Computed values

Fe4Co5 (I4/mmm) by DFT-r2SCAN -> imaginary part of the interband dielectric function averaged over 800–2500 nm 18.9, average 700–1350 nm optical absorption per particle volume for a small spherical nanoparticle in water 6.0 μm² per μm³, average 400–700 nm optical absorption per particle volume for a small spherical nanoparticle in water 14.7 μm² per μm³
Sn2 Y1 (No. 65) by DFT-r2SCAN -> imaginary part of the interband dielectric function averaged over 800–2500 nm 41.3, average 700–1350 nm optical absorption per particle volume for a small spherical nanoparticle in water 5.0 μm² per μm³, average 400–700 nm optical absorption per particle volume for a small spherical nanoparticle in water 13.5 μm² per μm³
low-temperature Mn₄Al₁₁ by DFT-r2SCAN -> imaginary part of the interband dielectric function averaged over 800–2500 nm 28.0, average 700–1350 nm optical absorption per particle volume for a small spherical nanoparticle in water 3.6 μm² per μm³, average 400–700 nm optical absorption per particle volume for a small spherical nanoparticle in water 9.1 μm² per μm³
Ho1 Ni1 Sb2 (No. 129) by DFT-r2SCAN -> imaginary part of the interband dielectric function averaged over 800–2500 nm 38.3, average 700–1350 nm optical absorption per particle volume for a small spherical nanoparticle in water 6.1 μm² per μm³, average 400–700 nm optical absorption per particle volume for a small spherical nanoparticle in water 17.6 μm² per μm³
C2 Nb4 Si1 (No. 63) by DFT-r2SCAN -> imaginary part of the interband dielectric function averaged over 800–2500 nm 47.8, average 700–1350 nm optical absorption per particle volume for a small spherical nanoparticle in water 4.1 μm² per μm³, average 400–700 nm optical absorption per particle volume for a small spherical nanoparticle in water 13.4 μm² per μm³
Co5 Mo1 Ti6 (No. 71) by DFT-r2SCAN -> imaginary part of the interband dielectric function averaged over 800–2500 nm 26.4, average 700–1350 nm optical absorption per particle volume for a small spherical nanoparticle in water 4.1 μm² per μm³, average 400–700 nm optical absorption per particle volume for a small spherical nanoparticle in water 8.1 μm² per μm³
B4 Ca1 Ta1 (No. 191) by DFT-r2SCAN -> imaginary part of the interband dielectric function averaged over 800–2500 nm 12.1, average 700–1350 nm optical absorption per particle volume for a small spherical nanoparticle in water 4.2 μm² per μm³, average 400–700 nm optical absorption per particle volume for a small spherical nanoparticle in water 15.8 μm² per μm³
Pt3 Si1 Sr3 (No. 12) by DFT-r2SCAN -> imaginary part of the interband dielectric function averaged over 800–2500 nm 26.8, average 700–1350 nm optical absorption per particle volume for a small spherical nanoparticle in water 7.9 μm² per μm³, average 400–700 nm optical absorption per particle volume for a small spherical nanoparticle in water 19.1 μm² per μm³